Simulation summary

NaAlSi (F$\bar{4}$3m, #216)
functional: HSE06
theoretical direct gap E$_{g}$^dir: 1.85 eV